Simulation summary

crystal  method  remark  result
gas-phase dissociative electron attachment e⁻ + PCl2(SMe) → PCl2⁻ + SMe  B2GP-PLYP-D3(BJ)//ωB97X-D3(BJ)  not checked against measurements  thermochemical threshold energy at 0 K 1.08 eV
reaction Al(N(CH3)2)(EtCp)* → Al(N(CH3)2)* + (EtCp)* on Al/Ni-terminated NiAl(110)  RPBE//rev-vdW-DF2  this method puts whole depositions too far uphill  reaction energy (each species adsorbed separately) 0.64 eV